Calculated properties

crystal, system, functional, volume [Å^3/atom]
MoSi2-type Al2Fe, spin polarization neglected, r2SCAN, 12.4